DFT results

With HISS, we obtain for Sb_Si near the SiO<sub>2</sub>/Si<sub>3</sub>N<sub>4</sub> interface (1.3 Å from interface 2 in a-SiO<sub>2</sub>, coordinated by 1 N and 3 O) (remark: one site in one model; shallow levels aren't counted) a stable charge state at the VBM of amorphous Si<sub>3</sub>N<sub>4</sub> of 1 e and a most stable charge state when E<sub>F</sub> lies at the CBM of a-Si<sub>3</sub>N<sub>4</sub> of -1 e.